First-principles data

Calculations on the surface reaction N$_{2}$H$_{4}$(ads) + F(ads) → NH$_{2}$NH(ads) + HF(ads) on Ir(100) with harmonic transition-state theory on optB88-vdW//rev-vdW-DF2 (remark: the same calculation in rev-vdW-DF2 missed its lab check on barriers) yield a log10 of the backward rate constant in s⁻¹ (300 °C, per site at unit coverages) of 10.7. Calculations on the reaction Mo(N(CH3)2)4* → Mo(N(CH3)2)3* + N(CH3)2* on Mo(321) precovered with 7.2 C per nm² (1.67 nm² cell) with harmonic transition-state theory on r2SCAN+rVV10//rev-vdW-DF2 (remark: the same calculation in rev-vdW-DF2 missed its lab check on clean surfaces' barriers; the surface itself rearranges) yield a log10 of the backward rate constant in s⁻¹ (300 °C, per site at unit coverages) of -12.4 and a log10 of the reaction probability per collision from the gas (300 °C, if the layer doesn't block it) of 0.0. With harmonic transition-state theory on RPBE//rev-vdW-DF2, we obtain for H$_{2}$(ads) → 2 H(ads) on the Ru(10$\bar{1}$5) surface with a preadsorbed dmpd coverage of 1.8 nm⁻² (1.69 nm² cell, dmpd: 2,4-dimethylpentadienyl) a log10 of the backward rate constant in s⁻¹ (300 °C, per site at unit coverages) of 6.1. Calculations on the dissociation of adsorbed SiI$_{3}$OCH(CH$_{3}$)$_{2}$ into adsorbed CH$_{3}$CH(CH$_{3}$)O and SiI$_{3}$ on Si-terminated C49 TiSi$_{2}$(021) (lattice parameters a < c < b) with harmonic transition-state theory on optB88-vdW//rev-vdW-DF2 (remark: the same calculation in rev-vdW-DF2 missed its lab check on barriers; the surface itself rearranges; an adsorbate has partly split; only an estimate, as no saddle converged; further bonds break past the saddle) yield a log10 of the backward rate constant in s⁻¹ (300 °C, per site at unit coverages) of -0.8. Calculations on Ni(tmeda)Cl$_{2}$(ads) + AlI$_{3}$(ads) → Ni(tmeda)Cl(ads) + AlClI$_{3}$(ads) on NiAl(100) with Al termination (tmeda: tetramethylethylenediamine) with harmonic transition-state theory on r2SCAN+rVV10//rev-vdW-DF2 (remark: the same calculation in rev-vdW-DF2 missed its lab check on barriers; an adsorbate has partly split; the barrier may be far too high, as the path may not begin at the reactant's lowest pose; only an estimate, as no saddle converged; further bonds break past the saddle) yield a log10 of the backward rate constant in s⁻¹ (300 °C, per site at unit coverages) of 6.1.